r2SCAN+rVV10 predicts that CH₃F adsorbate on a bare α-Al₂O₃(0001) slab (molecular adsorbate, areal density 0.73 nm⁻²) has a net Bader charge on the adsorbate of -0.01 e and a vacuum level shift on adsorption of -0.51 eV. rev-vdW-DF2 predicts that adsorbed Mo(CO)₄ on Si-terminated Mo₅Si₃(110) has a net Bader charge on the adsorbate of -1.24 e, a work function change on adsorption (one adsorbate per 1.01 nm²) of 0.62 eV and a highest harmonic wavenumber of the adsorbate of 2004 cm-1. rev-vdW-DF2 predicts that SiH3SiH2 adsorbed on Ru(0001) (remark: an adsorbate has partly split; some starts fell apart, so it may be short-lived) has a net Bader charge on the adsorbate of 0.48 e, a work function change on adsorption (one adsorbate per 1.02 nm²) of -0.47 eV and a highest harmonic wavenumber of the adsorbate of 2141 cm-1. rev-vdW-DF2 gives H₂ adsorbed on Ir(111) with an Si precoverage of 16.5 nm⁻² (simulation cell of 1.03 nm² in the surface plane) (remark: the surface itself rearranges; the layer has a lower arrangement that the search missed; the layer is metastable) a net Bader charge on the adsorbate of -0.01 e, a work function change on adsorption of 0.16 eV and a highest harmonic wavenumber of the adsorbate of 4265 cm-1. rev-vdW-DF2 predicts that SiH₂Cl* on Co/Si-terminated CoSi(100) precovered with 20.5 Co*/nm² (simulation cell of 1.17 nm² in the surface plane) (remark: an adsorbed state may be short-lived) has a net Bader charge on the adsorbate of -0.12 e, a work function change on adsorption of 0.12 eV and a highest harmonic wavenumber of the adsorbate of 1649 cm-1. rev-vdW-DF2 predicts that CH₃CCCCH₃ on the Al/Rh-terminated (110) surface of RhAl has a net Bader charge on the adsorbate of -1.20 e, a work function change on adsorption (one adsorbate per 1.01 nm²) of -0.60 eV and a highest harmonic wavenumber of the adsorbate of 2989 cm-1. r2SCAN+rVV10 predicts that SiH₂ on amorphous HfO₂ with 6.7 OH/nm² (molecular adsorbate, areal density 0.84 nm⁻²) (remark: one small patch, and a learned potential made the glass; at best metastable, as a reacted form is lower in r2SCAN+rVV10; a bond of the surface opens) has a net Bader charge on the adsorbate of 0.67 e and a vacuum level shift on adsorption of 0.12 eV. r2SCAN+rVV10 gives octafluorocyclobutane adsorbed on β-Si3N4(0001) with 6.0 F and 6.0 NH per nm² (molecular adsorbate, areal density 0.67 nm⁻²) a net Bader charge on the adsorbate of -0.01 e and a vacuum level shift on adsorption of -0.12 eV. rev-vdW-DF2 gives Si₂ on the Al/Ir-terminated (110) surface of IrAl a net Bader charge on the adsorbate of 0.25 e, a work function change on adsorption (one adsorbate per 1.02 nm²) of -0.18 eV and a highest harmonic wavenumber of the adsorbate of 290 cm-1. r2SCAN+rVV10 gives dicobalt hexacarbonyl tert-butylacetylene adsorbed on AlN(0001), with NH2 on three in four of the top Al atoms and NH3 on the rest (molecular adsorbate, areal density 1.00 nm⁻²) (remark: the slab has an unscreened polarization field) a net Bader charge on the adsorbate of -0.06 e and a vacuum level shift on adsorption of 0.40 eV. r2SCAN+rVV10 gives aniline adsorbed on Si(100)-(2×1), with one F on each dimer atom (molecular adsorbate, areal density 0.85 nm⁻²) a net Bader charge on the adsorbate of 0.08 e and a vacuum level shift on adsorption of -0.39 eV. rev-vdW-DF2 predicts that adsorbed SiH₃SiH₂SiH₂ on Si-terminated CoSi₂(111) (remark: a pose with a barely broken bond is lower; some starts fell apart, so it may be short-lived) has a net Bader charge on the adsorbate of 0.00 e, a work function change on adsorption (one adsorbate per 1.12 nm²) of 0.03 eV and a highest harmonic wavenumber of the adsorbate of 2143 cm-1.